Calculated properties

formula & symmetry & system & theory & remark & result \\
\hline
zinc aluminate spinel & - & substitutional carbon impurity at the zinc site (C$_\text{Zn}$), 1 out of 8 & r2SCAN & - & lattice constant a 8.107 Å; mean distance from the doped site to its 4 nearest neighbours 1.966 Å; change in volume per atom 0.964 % \\
Mn1 Mo5 Nb6 & Immm & (001)-oriented surface, 20.2 Å thin film & PBEsol & - & surface energy 2.87 J/m2 \\
Cd1 Mg3 O8 Sn2 & Imm2 & neutral cadmium-on-magnesium antisite defect (Cd$_\text{Mg}$) (4-fold site), 28 atoms per supercell & B1WC & - & theoretical widest gap near the Fermi level 3.358 eV; theoretical gap between filled and empty levels 3.358 eV \\
Al1 Cu2 Fe1 O4 & P$\bar{3}$m1 & (10$\bar{1}$0)-oriented surface, 9.8 Å thin film & PBEsol & doubtful: the run may have ended in a false, metastable or unconverged electronic or spin state & density of states within about 0.2 eV of the Fermi level 0.228 states/eV per atom; spin polarisation near the Fermi level -87.58 %; largest spin moment on one atom 2.460 μB \\
NbV2Ga3F18 & P-1 & - & PBEsol & doubtful & mean electron mass 4.92 m_e \\
Se1 Sn1 Te1 Zn1 & P6$_{3}$mc & ultrathin sheet, 1 ML & r2SCAN-L & doubtful & ionization energy 6.10 eV \\
Co1 Ni3 & P$\bar{6}$m2 & (11$\bar{2}$0)-oriented surface, 7.4 Å thin film & PBEsol & - & work function 4.55 eV \\
MoPt2 & Cmcm & - & r2SCAN-L & - & density of states within about 0.4 eV of the Fermi level 0.594 states/eV per atom \\
Al6 Ge2 Pd1 & P31m & - & PBEsol & - & density of states within about 0.4 eV of the Fermi level 0.327 states/eV per atom \\
In1 Sc2 Si2 & P4/mbm & - & HSE06 & - & density of states within about 0.4 eV of the Fermi level 0.311 states/eV per atom \\
Pt1 Sb5 Ti10 & I422 & neutral titanium-on-antimony antisite defect (Ti$_\text{Sb}$) (next to 2 Pt and 8 Ti), 32-atom host supercell, chemical potentials taken from the elemental phases & N12 & doubtful: it includes the strain energy of another functional's geometry & defect formation energy 1.71 eV \\
V3Ru4Zn & R-3m & - & PET-OMat-S (machine-learned potential) & - & energy of formation -0.29 eV/atom \\
Au1 Ba1 In3 & I4mm & neutral indium vacancy defect (Vac$_\text{In}$) (5-fold site), 25-atom host supercell, chemical potentials taken from the elemental phases & r2SCAN+D4 & - & defect formation energy 1.44 eV \\
Ge3 Hf5 & P6$_{3}$/mcm & substitutional vanadium impurity at the germanium site, 1 out of 12 & BEEF-vdW & doubtful: it includes the strain energy of another functional's geometry & substitution energy 2.25 eV \\
Rh3Co & P63/mmc & Au substituting for Rh, 1 in 18 & r2SCAN & doubtful: two programs disagree under PBEsol & density of states within about 0.4 eV of the Fermi level 0.964 states/eV per atom; net spin moment of the cell 23.3 μB; largest spin moment on one atom 2.264 μB \\
Co2 Fe1 Ga2 Hf1 Ir2 & P$\bar{4}$m2 & neutral hafnium-on-iridium antisite defect (Hf$_\text{Ir}$), 32 atoms per supercell & PBEsol & - & density of states within about 0.4 eV of the Fermi level 0.624 states/eV per atom; spin polarisation near the Fermi level -24.59 %; net spin moment of the cell 15.15 μB; largest spin moment on one atom 2.667 μB \\
Bi1 La1 Se4 Tl2 & P2/m & - & HSE06 & - & volume 31.3 Å³/atom \\
S2 Se4 Sn3 & - & ultrathin sheet & LAK & - & ionization energy 6.41 eV \\
MgB$_{4}$ (magnesium tetraboride) & Pnma & substitutional lutetium impurity at the magnesium site (Lu$_\text{Mg}$), 1 out of 8 & PBEsol & - & substitution energy -0.85 eV \\
Au1 Si1 Y1 & Pnma & neutral silicon-on-gold antisite defect (Si$_\text{Au}$), 24 atoms per supercell & HSE12s & - & density of states within about 0.4 eV of the Fermi level 0.320 states/eV per atom \\
K1 O2 Sc1 & P6$_{3}$/mmc & - & r2SCAN+D3(BJ) & - & energy of formation -3.10 eV/atom \\
Al2 C2 Ti3 W1 & P3m1 & neutral aluminum-on-carbon antisite defect (Al$_\text{C}$) (next to 6 Ti), 32-atom host supercell, chemical potentials taken from the elemental phases & PBEsol & - & defect formation energy 6.32 eV \\
Ti5In2Sb & I4/mmm & (100) surface, 6.2 Å film & r2SCAN & - & work function 4.16 eV \\
Au3 In1 & Pm$\bar{3}$m & neutral interstitial carbon (C$_\text{i}$), 32 atoms per supercell & PBEsol & - & density of states within about 0.4 eV of the Fermi level 0.341 states/eV per atom \\
F4 O2 Rb2 Te1 & I4/m & substitutional cesium impurity at the rubidium site (Cs$_\text{Rb}$), 1 out of 8 & rev-vdW-DF2 & doubtful: it includes the strain energy of another functional's geometry & substitution energy -0.03 eV \\
Fe3PtN & R-3m & O substituting for N, 1 in 7 & PBEsol & - & substitution energy -0.87 eV \\
Al4 Co2 Ta1 Ti1 & P4mm & substitutional zirconium impurity at the tantalum site (Zr$_\text{Ta}$), 1 out of 4 & HSE06 & - & density of states within about 0.4 eV of the Fermi level 0.431 states/eV per atom \\
Ba2 O9 Sr1 Ti3 & Cmm2 & neutral barium vacancy defect (Vac$_\text{Ba}$), 30-atom host supercell, chemical potentials taken from the elemental phases & HSE06 & doubtful: it includes the strain energy of another functional's geometry & defect formation energy 10.75 eV \\
Ba1 F6 V1 & R$\bar{3}$m & - & PBEsol & - & volume 13.9 Å³/atom \\
Al4 Ba1 S7 & Pmn2$_{1}$ & - & DD-RSH-CAM & - & theoretical widest gap near the Fermi level 4.963 eV; theoretical gap between filled and empty levels 4.963 eV \\
As1 P5 & Cm & ultrathin sheet, 3-layer-thick film & r2SCAN+rVV10 & - & theoretical band gap 0.61 eV \\
Ge3 Ni4 Si5 Ti4 & Pm & substitutional manganese impurity at the nickel site (Mn$_\text{Ni}$) (site 1 of 4), 1 out of 8 & HSE06 & - & density of states within about 0.4 eV of the Fermi level 0.392 states/eV per atom \\